When SiHMe3 adsorbed on Si0.5Ge0.5(100)-(2×1), with one Cl on each dimer atom (intact molecule, surface coverage 0.82 nm^-2) is calculated with r2SCAN+rVV10 (remark: one random arrangement of the alloy), the deformation energy of the surface is 0.00 eV, the E_def(adsorbate) is 0.00 eV, the interaction energy of the deformed adsorbate and surface is -0.27 eV and the dispersion component of the adsorption energy from the nonlocal correlation functional is -0.20 eV.
We ran r2SCAN+rVV10 on tBuNH2 adsorbed on bare cubic TaN(100), distorted (coverage 0.65 per nm², intact) (remark: the thin slab distorts; the surface is metastable, as it has a lower form) and found that its deformation energy of the surface is 0.13 eV, its E_def(adsorbate) is 0.07 eV, its interaction energy of the deformed adsorbate and surface is -1.86 eV and its dispersion component of the adsorption energy from the nonlocal correlation functional is -0.48 eV.
We ran r2SCAN+rVV10 on AlMe3 adsorbed on hydroxylated MgO(111), with 13.1 bridging OH per nm² (intact molecule, surface coverage 1.09 nm^-2) and found that its deformation energy of the surface is 0.70 eV, its E_def(adsorbate) is 0.73 eV, its interaction energy of the deformed adsorbate and surface is -3.13 eV and its dispersion component of the adsorption energy from the nonlocal correlation functional is -0.35 eV.
We ran r2SCAN+rVV10 on TiI4 on an a-HfO2 surface with an OH density of 6.7 nm⁻² (intact molecule, surface coverage 0.84 nm^-2) (remark: one small patch, and a learned potential made the glass) and found that its deformation energy of the surface is 1.55 eV, its E_def(adsorbate) is 1.71 eV, its interaction energy of the deformed adsorbate and surface is -5.44 eV, its dispersion component of the adsorption energy from the nonlocal correlation functional is -0.70 eV, its change in vibrational zero-point energy (ZPE) due to adsorption is 0.01 eV and its highest harmonic wavenumber of the adsorbate is 322 cm^-1.
When SiH4 adsorbed on bare α-quartz SiO2(0001), closed by siloxane bridges (coverage 0.70 per nm², intact) is calculated with r2SCAN+rVV10, the deformation energy of the surface is 0.00 eV, the E_def(adsorbate) is 0.00 eV, the interaction energy of the deformed adsorbate and surface is -0.17 eV, the dispersion component of the adsorption energy from the nonlocal correlation functional is -0.11 eV, the change in vibrational zero-point energy (ZPE) due to adsorption is 0.03 eV and the highest harmonic wavenumber of the adsorbate is 2247 cm^-1.
When SiH2(NHtBu)2 adsorbed on bare monoclinic ZrO2(-111) (intact molecule, surface coverage 0.75 nm^-2) is calculated with r2SCAN+rVV10, the deformation energy of the surface is 0.56 eV, the E_def(adsorbate) is 2.23 eV, the interaction energy of the deformed adsorbate and surface is -5.12 eV and the dispersion component of the adsorption energy from the nonlocal correlation functional is -0.85 eV.
When HfCp2Me2 adsorbed on bare Ru(0001) (coverage 0.99 per nm², intact) is calculated with r2SCAN+rVV10 (remark: at best metastable, as a reacted form is lower in r2SCAN+rVV10), the deformation energy of the surface is 0.21 eV, the E_def(adsorbate) is 1.05 eV, the interaction energy of the deformed adsorbate and surface is -3.20 eV and the dispersion component of the adsorption energy from the nonlocal correlation functional is -0.94 eV.
When HfCl4 adsorbed on the (0001) face of β-Si3N4 carrying 6.0 × 10¹⁴ cm⁻² OH and 6.0 × 10¹⁴ cm⁻² NH (intact molecule, surface coverage 0.67 nm^-2) is calculated with r2SCAN+rVV10 (remark: the surface is metastable, as it has a lower form; a bond of the surface opens), the deformation energy of the surface is 1.96 eV, the E_def(adsorbate) is 1.89 eV, the interaction energy of the deformed adsorbate and surface is -5.31 eV, the dispersion component of the adsorption energy from the nonlocal correlation functional is -0.43 eV, the change in vibrational zero-point energy (ZPE) due to adsorption is 0.02 eV and the highest harmonic wavenumber of the adsorbate is 406 cm^-1.
When atomic F adsorbed on 4H-SiC(000-1), with one H on each top C atom (at an adsorbate coverage of 1.02 per square nanometre) is calculated with r2SCAN+rVV10 (remark: a bond of the surface opens), the deformation energy of the surface is 3.84 eV, the interaction energy of the deformed adsorbate and surface is -6.79 eV, the dispersion component of the adsorption energy from the nonlocal correlation functional is -0.03 eV, the change in vibrational zero-point energy (ZPE) due to adsorption is 0.07 eV and the highest harmonic wavenumber of the adsorbate is 785 cm^-1.
When H2O2 adsorbed on bare β-Ga2O3(010) (coverage 0.73 per nm², intact) is calculated with r2SCAN+rVV10 (remark: the surface is metastable, as it has a lower form; at best metastable, as a reacted form is lower in r2SCAN+rVV10), the deformation energy of the surface is 0.41 eV, the E_def(adsorbate) is 0.19 eV, the interaction energy of the deformed adsorbate and surface is -3.01 eV, the dispersion component of the adsorption energy from the nonlocal correlation functional is -0.21 eV, the change in vibrational zero-point energy (ZPE) due to adsorption is 0.06 eV and the highest harmonic wavenumber of the adsorbate is 2750 cm^-1.
We ran r2SCAN+rVV10 on the H2S/α-MoO3(010) adsorption system, bare surface (intact molecule, surface coverage 0.77 nm^-2) and found that its deformation energy of the surface is 0.02 eV, its E_def(adsorbate) is 0.00 eV, its interaction energy of the deformed adsorbate and surface is -0.26 eV, its dispersion component of the adsorption energy from the nonlocal correlation functional is -0.13 eV, its change in vibrational zero-point energy (ZPE) due to adsorption is 0.05 eV and its highest harmonic wavenumber of the adsorbate is 2715 cm^-1.
We ran r2SCAN+rVV10 on HfCl4 adsorbed on Br-terminated Si(100)-(2×1) with one Br per dimer atom (intact molecule, surface coverage 0.85 nm^-2) and found that its deformation energy of the surface is 0.00 eV, its E_def(adsorbate) is 0.01 eV, its interaction energy of the deformed adsorbate and surface is -0.38 eV, its dispersion component of the adsorption energy from the nonlocal correlation functional is -0.27 eV, its change in vibrational zero-point energy (ZPE) due to adsorption is 0.01 eV and its highest harmonic wavenumber of the adsorbate is 397 cm^-1.
We ran r2SCAN+rVV10 on SiMe3(NMe2) adsorbed on Co(0001), with a full layer of H in fcc hollows (intact molecule, surface coverage 1.19 nm^-2) and found that its deformation energy of the surface is 0.00 eV, its E_def(adsorbate) is 0.01 eV, its interaction energy of the deformed adsorbate and surface is -0.63 eV and its dispersion component of the adsorption energy from the nonlocal correlation functional is -0.49 eV.
When SiH3(NMe2) adsorbed on bare CoSi2(111), ending in a Si-Co-Si trilayer (intact molecule, surface coverage 0.91 nm^-2) is calculated with r2SCAN+rVV10 (remark: at best metastable, as a reacted form is lower in r2SCAN+rVV10), the deformation energy of the surface is 0.08 eV, the E_def(adsorbate) is 0.35 eV, the interaction energy of the deformed adsorbate and surface is -1.62 eV and the dispersion component of the adsorption energy from the nonlocal correlation functional is -0.45 eV.
We ran r2SCAN+rVV10 on the oxygen adatom on GaN(10-10) functionalized with one NH2 group at each top-layer gallium and one hydrogen atom at each top-layer nitrogen (at an adsorbate coverage of 1.01 per square nanometre) (remark: at best metastable, as a reacted form is lower in r2SCAN+rVV10) and found that its deformation energy of the surface is 0.37 eV, its interaction energy of the deformed adsorbate and surface is -3.18 eV, its dispersion component of the adsorption energy from the nonlocal correlation functional is -0.09 eV, its change in vibrational zero-point energy (ZPE) due to adsorption is 0.08 eV and its highest harmonic wavenumber of the adsorbate is 1015 cm^-1.
We ran r2SCAN+rVV10 on NMe3 adsorbed on bare α-Al2O3(0001) (intact molecule, surface coverage 0.73 nm^-2) and found that its deformation energy of the surface is 0.33 eV, its E_def(adsorbate) is 0.06 eV, its interaction energy of the deformed adsorbate and surface is -2.68 eV and its dispersion component of the adsorption energy from the nonlocal correlation functional is -0.34 eV.